- monoclinic HfO<sub>2</sub> (space group P2<sub>1</sub>/c), Ir<sub>i</sub> defect, in its lowest form at each charge: DD-r2SCAN (remark: not checked against measurements) lowest eigenvalue of the elastic dipole tensor in charge state -1, with the Fermi level at the VBM (positive for lattice expansion) 7.9 eV, second-largest principal value of the elastic dipole tensor P<sub>ij</sub> at q = -1 with the Fermi level at the valence band edge (positive sign for expansion) 16.9 eV, elastic dipole tensor, max. principal value (q = -1, E<sub>F</sub> at VBM, > 0 for expansion) 23.3 eV
- gas-phase reaction B(OMe)3 + H2S → B(OMe)2(SH) + MeOH: PBE0-D3(BJ) (remark: not checked against measurements; the barrier from the reactants' complex may be much higher) H<sub>TS</sub> − ΣH(separated reactants) at 298 K, one step 102.7 kJ/mol, ΔS‡ (298 K, 1 bar), one step, relative to separated reactants -151 J/(mol K)
- (In, Sb) co-doped anatase TiO<sub>2</sub> (1 In_Ti + 1 Sb_Ti in 8 f.u.), lowest arrangement found, stress-free, space group P1, the ideal anatase cell's axes a ≤ b, single domain at 0 K and fixed strain: DFT-LDA (remark: the same calculation in r2SCAN+rVV10 missed its lab check; the cell is polar, so this may be a frozen ferroelectric's response) smallest eigenvalue of the static dielectric tensor 20.6, intermediate principal static dielectric constant 51.1, static dielectric constant κ along the highest-permittivity principal axis 150
- O out-diffusion at the Si-terminated C54-TiSi<sub>2</sub>(111) surface, axes a < b < c, the most weakly bound atom of an adsorbed layer of 10.3 O atoms/nm² (7 per cell), with the others left on the surface, from its most stable site 2.15 to 4.3 Å deep to that up to 2.15 Å deep: rev-vdW-DF2 (remark: not checked against measurements; the clean surface is partly reconstructed) overall activation barrier E<sub>a</sub> (not ZPE-corrected) 0.26 eV
- low-density non-crystalline InGaZnO<sub>4</sub> (mass density 4.75 g/cm³), Zn atom (bonded to 4 O; to 5 O without the defect; 2.50 Å from the defect) at an O vacancy (charge 0; the missing O was bonded to 1 In, 2 Ga and 1 Zn; nearest metals Ga at 1.6 Å, In at 2.1 Å, Ga at 2.2 Å, Zn at 2.5 Å and Ga at 2.9 Å): r2SCAN meta-GGA (remark: such values missed their lab check; a learned potential made the glass) ⁶⁷Zn quadrupole coupling constant (C_Q) -23.3 MHz, quadrupole asymmetry parameter η 0.29
- an isolated pair of neutral Ar and Tc atoms, lowest electronic state found, head-on collision, by centre-of-mass energy: scalar-relativistic LDA (remark: not checked against measurements) closest-approach distance at 1 eV 2.102 Å, closest-approach distance at 3 eV 1.840 Å, closest-approach distance at 10 eV 1.573 Å, closest-approach distance at 30 eV 1.315 Å, closest-approach distance at 100 eV 1.031 Å, closest-approach distance at 300 eV 0.801 Å
- gas-phase ligand exchange Ir(acac)(CO)2 + AlCl3 → IrCl(CO)2 + Al(acac)Cl2, acac: acetylacetonate: transition-state theory with Eckart tunneling on ωB97M-V//ωB97X-D3(BJ) (remark: not checked against measurements; in ωB97M-V at 300 °C it's limited by collisions, so only an upper bound; overstated, as the saddle lies below the reactants) log₁₀ of the rate coefficient in cm³ molecule⁻¹ s⁻¹ at 100 °C in the high-pressure limit -9.6, log₁₀ of the rate coefficient in cm³ molecule⁻¹ s⁻¹ at 200 °C in the high-pressure limit -9.6, log₁₀ of the rate coefficient in cm³ molecule⁻¹ s⁻¹ at 300 °C in the high-pressure limit -9.6, log₁₀ of the rate coefficient in cm³ molecule⁻¹ s⁻¹ at 400 °C in the high-pressure limit -9.6
- bare Ru(0001) versus methylated amorphous SiO<sub>2</sub> (a model of SiOCH), with 2.8 Si-CH<sub>3</sub> and 1.4 OH per nm², initial uptake of tricarbonyl(2,3-dimethylbutadiene)ruthenium after the inhibitor aniline (100 Pa; a full layer wherever it stays), precursor at 10 Pa: transition-state theory on optB88-vdW//r2SCAN+rVV10 (no better than guessing on published processes) (remark: r2SCAN+rVV10 missed its lab check on sticking probabilities; first steps on ideal surfaces, not a film's selectivity; one patch of a glass that a learned potential made; the limits are for a further step that takes 1 s or no time; the slab may have a lower form; this approach missed its lab check on selectivity; uptake on Ru(0001) may be too high; uptake on SiOCH is rough) lower bound on log10(r<sub>uptake</sub> on Ru(0001) / r<sub>uptake</sub> on SiOCH) at 250 °C 9.7, lower bound on log10(r<sub>uptake</sub> on Ru(0001) / r<sub>uptake</sub> on SiOCH) at 350 °C 9.2, upper bound on log10 of the uptake-rate ratio, Ru(0001) to SiOCH, at 250 °C 11.5, upper bound on log10 of the uptake-rate ratio, Ru(0001) to SiOCH, at 350 °C 11.7
- Bi adatom on a freestanding 2H-MoTe<sub>2</sub> monolayer: HSE06 hybrid DFT (remark: such values missed their lab check) (+1/0) donor level above the valence band 0.37 eV, (+1/0) donor level below the conduction band 1.20 eV, ε(+1/0) vs. vacuum -4.84 eV
- bare Ru(0001), reaction Ru(cymene)(chd) → Ru(cymene)* + chd* (Ru(cymene)(chd) = (1,3-cyclohexadiene)(p-cymene)ruthenium) at a full inhibitor layer of butanethiol (bound by BuSH → C4H9S* + ½ H2; 5.7 per nm²), less one molecule per cell,, 1.57 nm² cell: rev-vdW-DF2//r2SCAN+rVV10 (remark: not checked against measurements; from a constrained structure, not a true saddle) apparent activation energy relative to the separated reactants 5.68 eV, energy barrier with respect to the adsorbed state 6.41 eV, change in transition-state energy on inhibition, inhibited minus uninhibited, most favourable site on each surface 7.89 eV
- clean Si(001)-(2×1) surface, band of the wag of GeH2 bonded to Ge (one mode per cell) at the reacting site after the step Ge2H6(g) → Ge2H5* + H* (at neighbouring atoms of two dimers in one row (bare Si and bare Si)), 2.4 nm² cell: DFT (PBEsol) (remark: the product may have lower forms) harmonic vibrational frequency 476 1/cm
- amorphous In-Ga-Zn oxide (In:Ga:Zn = 3:1:1), O atom (bonded to 4 In; 2.79 Å from the defect) at interstitial H (charge -1; as H on metal; nearest metals Zn at 1.7 Å, In at 1.9 Å, Zn at 2.3 Å, In at 2.7 Å and In at 3.3 Å): r2SCAN meta-GGA (remark: not checked against measurements; a learned potential made the glass; usually not the lowest form at this charge; includes a lasting rearrangement of the glass; without the cell's charged background, about 0.2 eV higher per unit of positive charge; with the core hole its sign may differ) O 1s XPS binding energy shift (initial-state approximation) referenced to the mean of all O sites in the defect-free film 0.04 eV, initial-state O 1s core-level binding energy shift relative to the same atom in the defect-free structure -0.16 eV
- amorphous SiO<sub>2</sub> film surface with an areal OH density of 4.1/nm², reaction O-[C3H9Si]* + SiH(NMe2)3 → O-SiH(NMe2)2* + [C3H9Si]NMe2 (SiH(NMe2)3 = tris(dimethylamino)silane) at a full inhibitor layer of (dimethylamino)trimethylsilane (bound by SiMe3(NMe2) + H* → SiC3H9* + C2H7N; 2.8 per nm²), less one molecule per cell,, 1.45 nm² cell, gas at 10 Pa: transition-state theory on rev-vdW-DF2//r2SCAN+rVV10 (remark: not checked against measurements; one patch of a glass that a learned potential made; the slab has a lower form; with estimated vibrations) common logarithm of the net per-site reaction rate in s⁻¹ at 150 °C, competition from other reactions ignored -26.2, common logarithm of the net per-site reaction rate in s⁻¹ at 250 °C, competition from other reactions ignored -21.8, common logarithm of the net per-site reaction rate in s⁻¹ at 350 °C, competition from other reactions ignored -18.7
- dissociation of an isolated FCO molecule into CF and O⁻ upon capture of a free electron: PBE0-D3(BJ)//ωB97X-D3(BJ) (remark: not checked against measurements) thermochemical onset at 0 K 5.61 eV
- CH<sub>3</sub>CCHC* → CH<sub>2</sub>CCHC* + H* on Co/Si-terminated CoSi(100): RPBE//rev-vdW-DF2 (remark: not checked against measurements) ΔE of reaction with adsorbates at infinite separation 0.60 eV
- ScAl<sub>7</sub>N<sub>8</sub> (space group Cm), Sb<sub>Sc</sub> defect, an ordered alloy: HSE06 hybrid DFT (remark: a further charge may be stable) highest stable charge state 2 e, lowest stable charge state q -2 e